Simulation summary

InHf2Ba3O9 in P-3m1
functional: rev-vdW-DF2
density of states N(E) averaged over approximately E_F ± 0.4 eV: 0.688 states/eV per atom

NpOSe in P4/nmm, neutral selenium vacancy defect, 24-site supercell
functional: PBEsol
remark: doubtful
density of states N(E) averaged over approximately E_F ± 0.4 eV: 1.776 states/eV per atom
spin polarisation in the vicinity of the Fermi level: 99.75 %

Ir7Zn in Fm-3m, neutral Ir vacancy (next to 12 Ir), 32-atom cell
functional: HSE06
density of states N(E) averaged over approximately E_F ± 0.4 eV: 0.628 states/eV per atom

AlCo2Ge in P4/mmm, neutral germanium vacancy defect, 32-site supercell
functional: r²SCAN
density of states N(E) averaged over approximately E_F ± 0.4 eV: 0.454 states/eV per atom

TiCoScSi2 in C2/m, neutral silicon vacancy defect (3-fold site), 30-site supercell
functional: PBEsol
density of states N(E) averaged over approximately E_F ± 0.4 eV: 0.733 states/eV per atom

FeCo2Ge in Pm-3m
functional: MS-PBEl
density of states N(E) averaged over approximately E_F ± 0.4 eV: 0.397 states/eV per atom
maximum local spin moment: 3.111 μ_B

IrNb in Pmma, iron replacing niobium (site 2 of 2), 1 of 12 replaced
functional: r2SCAN+rVV10
density of states N(E) averaged over approximately E_F ± 0.4 eV: 0.762 states/eV per atom
spin polarisation in the vicinity of the Fermi level: -3.16 %
maximum local spin moment: 2.803 μ_B

Ir3Nb2Mg in P4/mmm, neutral niobium-on-magnesium antisite defect, 24-site supercell
functional: HSEsol
density of states N(E) averaged over approximately E_F ± 0.4 eV: 0.578 states/eV per atom

A15 PdV3, calcium replacing vanadium, 16.7% Ca doping
functional: LDA
density of states N(E) averaged over approximately E_F ± 0.4 eV: 1.275 states/eV per atom
spin polarisation in the vicinity of the Fermi level: 2.63 %
M_tot per cell: 0.823 μ_B
maximum local spin moment: 0.816 μ_B

MnCrNb2 in Fm-3m, neutral niobium-on-chromium antisite defect, 32-site supercell
functional: SOGGA11
density of states N(E) averaged over approximately E_F ± 0.4 eV: 0.809 states/eV per atom

WNb3CN3 in P3m1, oxygen replacing nitrogen (site 1 of 3), 1 of 12 replaced
functional: r²SCAN
density of states N(E) averaged over approximately E_F ± 0.4 eV: 0.093 states/eV per atom

UCuSb in P63/mmc
functional: LDA
density of states N(E) averaged over approximately E_F ± 0.4 eV: 1.635 states/eV per atom
spin polarisation in the vicinity of the Fermi level: 28.97 %
maximum local spin moment: 1.833 μ_B

ZrNbMoIr in F-43m, neutral Zr-on-Ir antisite, 32-atom cell
functional: r²SCAN
density of states N(E) averaged over approximately E_F ± 0.4 eV: 0.469 states/eV per atom

MgZrGa6 in P4/mmm, neutral Ga-on-Mg antisite, 32-atom cell
functional: PBEsol
density of states N(E) averaged over approximately E_F ± 0.4 eV: 0.374 states/eV per atom

MoTiN2 in P6_3/mmc, neutral molybdenum vacancy defect, 32-site supercell
functional: PBEsol
density of states N(E) averaged over approximately E_F ± 0.4 eV: 0.475 states/eV per atom

Ag2Au3 in I4/mmm
functional: HSE06
density of states N(E) averaged over approximately E_F ± 0.4 eV: 0.212 states/eV per atom

fluorite-type NiSi2, lead replacing nickel, 1 of 16 replaced
functional: LDA
density of states N(E) averaged over approximately E_F ± 0.4 eV: 0.375 states/eV per atom

CaBa3 in P4/mmm, neutral barium-on-calcium antisite defect, 32-site supercell
functional: SG4
density of states N(E) averaged over approximately E_F ± 0.4 eV: 1.524 states/eV per atom

WTaSe4 in P-6m2
functional: LDA
density of states N(E) averaged over approximately E_F ± 0.4 eV: 0.378 states/eV per atom

NbLi8O6 in R-3
functional: LDA
density of states N(E) averaged over approximately E_F ± 0.4 eV: 0.418 states/eV per atom

HfGe2 in C2/c, aluminum replacing germanium (6-fold site), 1 of 20 replaced
functional: r²SCAN
density of states N(E) averaged over approximately E_F ± 0.4 eV: 0.240 states/eV per atom

Pt3AgTa in Cm
functional: PBEsol
density of states N(E) averaged over approximately E_F ± 0.4 eV: 0.555 states/eV per atom
polycrystalline shear modulus in the Voigt-Reuss-Hill approximation: 93.58 GPa
Young's modulus E in the Hill approximation: 249.1 GPa
highest zone-center phonon frequency of the computed cell: 195.9 cm⁻¹
mixing energy relative to TaAg4 and TaPt4 in the I4/m structure: -87.52 meV per atom
Poisson's ratio (Voigt–Reuss–Hill average): 0.331

Ni8P in I4/mmm, cobalt replacing nickel (next to 11 Ni and 1 P), 1 of 24 replaced
functional: PBEsol
density of states N(E) averaged over approximately E_F ± 0.4 eV: 1.311 states/eV per atom
spin polarisation in the vicinity of the Fermi level: -31.29 %
M_tot per cell: 8.601 μ_B
maximum local spin moment: 1.524 μ_B

Y5Ge3 in P6_3/mcm, gold replacing germanium, 1 of 12 replaced
functional: vdW-DF
density of states N(E) averaged over approximately E_F ± 0.4 eV: 0.695 states/eV per atom